DFT results

reaction Ta(CH3NCH2)* → Ta* + CH3NCH2* on N-terminated ε-TaN(10-11) by optB88-vdW//rev-vdW-DF2 (remark: the same calculation in rev-vdW-DF2 missed its lab check) => barrier height from the adsorbed reactant to the transition state 1.37 eV
elementary step AlCl<sub>2</sub>* → AlCl* + Cl* at the Al/Co-terminated (110) surface of CoAl by rev-vdW-DF2 (remark: this method missed its lab check) => barrier height from the adsorbed reactant to the transition state 0.19 eV
elementary step CH<sub>3</sub>CH<sub>2</sub>CH<sub>2</sub>CH* → CH<sub>3</sub>CH<sub>2</sub>CH<sub>2</sub>C* + H* at the Co/Si-terminated (100) surface of CoSi by RPBE//rev-vdW-DF2 => barrier height from the adsorbed reactant to the transition state 0.90 eV
SiF<sub>3</sub>CH<sub>3</sub>* → SiF<sub>2</sub>CH<sub>3</sub>* + F* on the Si-terminated tetragonal WSi<sub>2</sub>(112) surface by rev-vdW-DF2 (remark: this method missed its lab check) => barrier height from the adsorbed reactant to the transition state 0.97 eV, TS energy vs. gas-phase reactant 0.67 eV
the reaction NH* → H* + N* on Si-terminated ZrSi2(021) (axes c < a < b) by r²SCAN+rVV10//rev-vdW-DF2 (remark: the same calculation in rev-vdW-DF2 missed its lab check) => barrier height from the adsorbed reactant to the transition state 1.53 eV
reaction cyclo[C(CH<sub>2</sub>CH<sub>3</sub>)(SiH)CHCHCHCH]* → cyclo[C(CH<sub>2</sub>CH<sub>3</sub>)(Si)CHCHCHCH]* + H* on Si-terminated NiSi<sub>2</sub>(111) by optB88-vdW//rev-vdW-DF2 (remark: the same calculation in rev-vdW-DF2 missed its lab check) => barrier height from the adsorbed reactant to the transition state 1.04 eV
elementary step CH<sub>3</sub>CHC* → CH<sub>2</sub>CHC* + H* at the Al/Sc-terminated (111) surface of Al<sub>3</sub>Sc by RPBE//rev-vdW-DF2 => barrier height from the adsorbed reactant to the transition state 0.94 eV
the reaction MoONCl2* → MoONCl* + Cl* on Mo/N-terminated β-Mo2N(001) by RPBE//rev-vdW-DF2 => barrier height from the adsorbed reactant to the transition state 0.13 eV
surface reaction H<sub>2</sub>(ad) → 2 H(ad) on Mo(110) with coadsorbed (CH<sub>3</sub>)<sub>3</sub>CN (2.9 nm⁻²), supercell area of 1.75 nm² by RPBE//rev-vdW-DF2 (remark: an adsorbed state may be short-lived; it may split as it lands) => barrier height from the adsorbed reactant to the transition state 0.05 eV
reaction ring-C6* → chain-C6* on Si-terminated IrSi(011) (axes b < a < c), chain-C6: a chain of bare carbon atoms, ring-C6: a ring of bare carbon atoms by r²SCAN+rVV10//rev-vdW-DF2 (remark: the same calculation in rev-vdW-DF2 missed its lab check) => barrier height from the adsorbed reactant to the transition state 0.92 eV
elementary step CH<sub>3</sub>CCH<sub>3</sub>* → CH<sub>3</sub>CCH<sub>2</sub>* + H* at the N/Ti-terminated (100) surface of TiN by optB88-vdW//rev-vdW-DF2 (remark: the same calculation in rev-vdW-DF2 missed its lab check) => barrier height from the adsorbed reactant to the transition state 0.99 eV
elementary step Al(C<sub>2</sub>H<sub>5</sub>)Cl* → Al(C<sub>2</sub>H<sub>5</sub>)* + Cl* at the Al/Rh-terminated (110) surface of RhAl by optB88-vdW//rev-vdW-DF2 (remark: the same calculation in rev-vdW-DF2 missed its lab check) => barrier height from the adsorbed reactant to the transition state 0.12 eV